formula & symmetry & case & functional & result \\
\hline
CuZnCoFeS$_{4}$ & P$\bar{4}$m2 & - & r2SCAN+rVV10 & magnetic moment 0.00 μB per atom \\
Fe$_{2}$TaAl & Cm & (20$\bar{1}$) face & DFT (r2SCAN) & surface formation energy 2.53 J/m^2 \\
CoAl$_{2}$ & C2/c & spin-unpolarized & DFT (r2SCAN) & average volume per atom 13.5 A^3/atom \\
Cr$_{8}$IrC$_{7}$ & P$\bar{6}$m2 & - & DFT (PBEsol) & average volume per atom 8.6 A^3/atom \\
Mg$_{4}$Hf$_{3}$VN$_{8}$ & R$\bar{3}$m & double counting: fixed, bands: r2scan, kelvin: 600 & r2SCAN+DMFT at 600 K with a fixed double counting & proportion of states on the magnetic ions at the poorer edge of the DMFT band gap, defined as 0 if the gap is absent or set by a broad band 0.00 % \\
CaSn$_{3}$Se$_{4}$ & Pm$\bar{3}$m & (310) face & r2SCAN+rVV10 & surface formation energy 0.45 J/m^2 \\
SrCuIn4 & Cmcm & no spin & DFT (r2SCAN) & ρ 6.95 g/cm³; cohesive energy per atom 2.89 eV per atom; DOS(E$_{F}$) 0.291 per eV per atom \\
PtSnS$_{2}$ & Pmn2$_{1}$ & - & r2SCAN+rVV10 & enthalpy of formation -0.55 eV per atom \\
Ga$_{3}$SbAs$_{2}$ & Imm2 & - & r2SCAN+rVV10 & ρ 5.46 g/cm³; E$_{compound}$ − E$_{competing}$ phases 21 meV atom⁻¹; cohesive energy per atom 3.34 eV per atom \\
YIF8 & P-1 & - & r2SCAN+rVV10 & enthalpy of formation -2.83 eV per atom \\
NbV$_{2}$S & Cmcm & (112) face & DFT (r2SCAN) & workfunction 4.17 eV \\
TaReOs & I4mm & - & DFT (r2SCAN) & enthalpy of formation 0.01 eV per atom \\